DFT results

Within HSE06 on r²SCAN+rVV10 geometries, layered hexagonal AlN doped with 33.3 cat% In, held flat (on a wurtzite-phase (0001) template at -3% epitaxial strain, single quasirandom Al32In16N48 supercell) (remark: this method missed its lab check) is found to have a computed band gap (counting any defect levels) of 2.20 eV.